Cr3B2(201) surface (space group P4/mbm, #127)
functional: r²SCAN
specific surface energy: 3.0 J m-2

BaHgSe2(001) surface (space group Pca2_1, #29)
functional: r²SCAN
specific surface energy: 0.3 J m-2

SrY2Al2Ge2Te3(021) surface (space group Cm, #8)
functional: r2SCAN+rVV10
specific surface energy: 0.8 J m-2

TlAgMg24Cd6O32 (space group Cm), (110) surface
functional: r²SCAN
remark: may be polar
specific surface energy: 1.3 J m-2

Sc15VRu8OsPt7 (space group R3m), (10-14) surface
functional: GGA-PBEsol
specific surface energy: 2.0 J m-2

TiVGa6(001) surface (space group P4/mmm, #123)
functional: r2SCAN+rVV10
specific surface energy: 1.7 J m-2

Cu2MgSiTe3S(11-2) surface (space group Cm, #8)
functional: r2SCAN+rVV10
specific surface energy: 0.5 J m-2

ordered CuIn0.5Al0.5O2(001) surface (space group P2/c, #13)
functional: r²SCAN
specific surface energy: 0.8 J m-2

CaAuSb(11-24) surface (space group P6_3mc, #186)
functional: r²SCAN
specific surface energy: 0.6 J m-2

ZnBe3Se4 (space group Pmn21), (100) surface
functional: r2SCAN+rVV10
specific surface energy: 0.6 J m-2

ordered BeGe0.5Si0.5P2(211) surface (space group I-42m, #121)
functional: r2SCAN+rVV10
specific surface energy: 1.4 J m-2

NiAs-type NbS(10-11) surface
functional: r²SCAN
specific surface energy: 1.0 J m-2

Lu3Y3MoSb2(11-20) surface (space group P-62m, #189)
functional: r²SCAN
specific surface energy: 1.1 J m-2

CuBe2GaSe4(110) surface (space group I-42m, #121)
functional: r²SCAN
specific surface energy: 0.5 J m-2

BaPtSi(100) surface (space group P2_13, #198)
functional: r²SCAN
specific surface energy: 1.1 J m-2

TbCuTeS(011) surface (space group P2_1/c, #14)
functional: r²SCAN
specific surface energy: 0.6 J m-2

TaW2Mo(010) surface (space group Immm, #71)
functional: r²SCAN
specific surface energy: 3.3 J m-2

Nb6O(111) surface (space group P-1, #2)
functional: r²SCAN
specific surface energy: 2.4 J m-2

Ta6NbVP8(001) surface (space group Cmm2, #35)
functional: r²SCAN
specific surface energy: 2.3 J m-2

Cs2CaHgF6 (space group Fm-3m), (210) surface
functional: r2SCAN+rVV10
specific surface energy: 0.6 J m-2

FeReO5 (space group C2/c), (010) surface
functional: r2SCAN+U+rVV10
specific surface energy: 0.3 J m-2

Cu15O8(10-11) surface (space group R-3m, #166)
functional: r²SCAN
specific surface energy: 0.7 J m-2

ordered Ta0.8Nb0.2Re(11-1) surface (space group Pm, #6)
functional: r²SCAN
specific surface energy: 3.2 J m-2

Na4Mg2Al20O33F2 (space group R-3m), (0001) surface
functional: r²SCAN
specific surface energy: 0.3 J m-2